DFT results

[GGA-PBEsol] orthorhombic Ba7Al4Ge9 (Fmm2, orthorhombic), neutral Ge-site vacancy (V_Ge) (site 2 of 5), 40-atom cell, μ_i = μ_i(pure element): defect formation energy = 1.5 eV
[GGA-PBEsol] rhombohedral InGaAl5P7 (R3m, rhombohedral), neutral Al-site vacancy (V_Al) (site 4 of 5), 42-atom host supercell: calculated max. energy gap near E_F = 0.826 eV, calculated energy gap between occupied and unoccupied states = 0.000 eV
[r²SCAN] tetragonal TiIr2In (I4/mmm, tetragonal): heat of formation = -0.7 eV/atom
[HSE] wurtzite-derived Zn2PN3, substitutional Sn on the P site (Sn_P), site fraction 1/6 (remark: doubtful: a missing or small moment may come from starting with too little spin, or none): substitutional energy = 5.8 eV
[HSE] cubic NbW (Fd-3m, cubic) (remark: doubtful: it includes the strain energy of another functional's geometry): heat of formation = -0.1 eV/atom
[GGA-PBEsol] InSnI3 (C2/m): hole conductivity effective mass (directional harmonic mean) = 0.383 m_0, arithmetic mean of the Voigt and Reuss shear moduli = 6.92 GPa, VRH Young's modulus = 17.53 GPa, Poisson's ratio ν_H in the Hill approximation = 0.267, longitudinal sound velocity v_l (polycrystalline) = 2.038 km s⁻¹
[HSE] NbW7 (R-3m), neutral Nb vacancy, 32-atom cell, Nb-rich (remark: doubtful: it includes the strain energy of another functional's geometry): defect formation energy = 4.8 eV
[r²SCAN] trigonal Pd2In3 (P-3m1, trigonal), substitutional Pb on the In site (Pb_In) (6-fold site), doped with 11.1% lead: average DOS within approximately ±0.4 eV of the Fermi level = 0.280 states/eV per atom
[GGA-PBEsol] CrPt6Sb (P4/mmm), neutral Pt vacancy (next to 2 Cr, 8 Pt and 2 Sb), 32-atom cell, from the pure elements: defect formation energy = 0.9 eV
[r²SCAN] monoclinic Hf4NiGe4 (C2/m, monoclinic), (110) facet, 6.9 Å slab: calculated band-gap energy = 0.0 eV
[HSE] LaTaO4 (I41/a), (001) surface, 8.6 Å film: ionization potential = 7.8 eV
[HSE] NiAgCu4 (P-3m1), (10-10) surface, 9.0 Å film (remark: doubtful: it includes the strain energy of another functional's geometry): surface energy σ = 1.1 J/m^2
[HSE] orthorhombic Ta2NbVO10 (Amm2, orthorhombic), neutral O-site vacancy (v_O) (site 2 of 6), 28-atom cell, μ_i = μ_i(pure element): defect formation energy = 3.0 eV
[PET-MAD-S 1.6 (machine-learned potential)] monoclinic ordered PbZn0.5Hg0.5Te2 (P2/m, monoclinic): mean atomic volume = 30 Å³ per atom
[HSE] tetragonal CoNi5 (P4/mmm, tetragonal), (110) facet, 3.5 Å slab: calculated band-gap energy = 0.0 eV
[r²SCAN] YScO3 (R-3), (10-11) surface, 9.1 Å film: surface energy σ = 1.8 J/m^2